Calculated properties

reaction NiCl2(g) + H2(g) → Ni(s) + 2 HCl(g) by CCSD(T) with measured sublimation enthalpies => reaction enthalpy at 298 K -1.19 eV
the reaction 2 Ni(PF3)4(g) + 9/4 [AlH(CH3)2]2(g) → Ni2Al3(s) + 3/2 Al(CH3)3(g) + 8 PF3(g) + 9/2 CH4(g) by ωB97M-V with measured sublimation enthalpies and rev-vdW-DF2's formation energy of the solid (remark: this method missed its lab check) => reaction enthalpy at 298 K -2.13 eV
the reaction 1/2 [ScBr3]2(g) + 5/2 SiH3CH3(g) → ScSi(s) + 3/2 SiBr2(g) + 5/2 H2(g) + 5/2 CH4(g) by ωB97M-V with measured sublimation enthalpies and rev-vdW-DF2's formation energy of the solid (remark: this method missed its lab check) => reaction enthalpy at 298 K 2.59 eV
reaction Ni(CH2CHCH2)Cp(g) + SiCl4(g) + 3 H2(g) → NiSi(s) + CpH(g) + CH3CHCH2(g) + 4 HCl(g) by CCSD(T) with measured sublimation enthalpies and rev-vdW-DF2's formation energy of the solid => reaction enthalpy at 298 K 1.35 eV
reaction 1/2 [Cu(Me-amd)]2(g) + 3/2 N2O(g) → Cu(s) + CH3NC(CH3)NCO(g) + H2(g) + 3/2 N2(g) + 1/2 H2O(g), Me-amd: N,N'-dimethylacetamidinate by ωB97M(2) with measured sublimation enthalpies (remark: the same calculation in ωB97M-V missed its lab check) => reaction enthalpy at 298 K -3.47 eV
the reaction 9 Cu(dmap)2(g) + 18 [Al(CH3)2Cl]2(g) → Cu9Al4(s) + 18 Al(dmap)Cl2(g) + 14 Al(CH3)3(g) + 30 CH3(g), dmap: 1-dimethylamino-2-propoxide by ωB97M-V with measured sublimation enthalpies and rev-vdW-DF2's formation energy of the solid (remark: this method missed its lab check) => reaction enthalpy at 298 K 29.98 eV
reaction W(C<sub>6</sub>H<sub>6</sub>)<sub>2</sub>(g) + 6 O<sub>2</sub>(g) → W(s) + C<sub>6</sub>H<sub>6</sub>(g) + 6 CO<sub>2</sub>(g) + 3 H<sub>2</sub>(g) by ωB97M-V with measured sublimation enthalpies (remark: this method missed its lab check) => reaction enthalpy at 298 K -27.51 eV
reaction MoO2(acac)2(g) + 6 SiH(CH3)3(g) → Mo(s) + 5 Si(CH3)3(OH)(g) + 3 CHCCCH(g) + SiO(g) + 7 H2(g) + CH4(g), acac: acetylacetonate by ωB97M-V with measured sublimation enthalpies (remark: this method missed its lab check) => reaction enthalpy at 298 K 9.83 eV
the reaction Co(CH2CHCH2)(CO)3(g) + 3 O3(g) → Co(s) + 6 CO2(g) + 5/2 H2(g) by ωB97M-V with measured sublimation enthalpies (remark: this method missed its lab check) => reaction enthalpy at 298 K -26.84 eV
reaction Ru(EtCp)2(g) + 31/3 O3(g) → Ru(s) + 14 CO2(g) + 6 H2(g) + 3 H2O(g) by ωB97M(2) with measured sublimation enthalpies (remark: the same calculation in ωB97M-V missed its lab check) => reaction enthalpy at 298 K -83.21 eV
reaction 5 Ti(N(CH3)2)2Cl2(g) + 22 SiHCl3(g) → Ti5Si3(s) + 19 SiCl4(g) + 10 CH3NCH2(g) + 16 H2(g) by CCSD(T) with measured sublimation enthalpies and rev-vdW-DF2's formation energy of the solid => reaction enthalpy at 298 K 14.13 eV
reaction Sc(Me-amd)Cp2(g) + 3 AlH3(N(CH3)3)(g) → Al3Sc(s) + 30/11 CpH(g) + 24/11 N(CH3)3(g) + 31/11 HCN(g) + 89/11 H2(g), Me-amd: N,N'-dimethylacetamidinate by ωB97M(2) with measured sublimation enthalpies and rev-vdW-DF2's formation energy of the solid (remark: the same calculation in ωB97M-V missed its lab check) => reaction enthalpy at 298 K 8.17 eV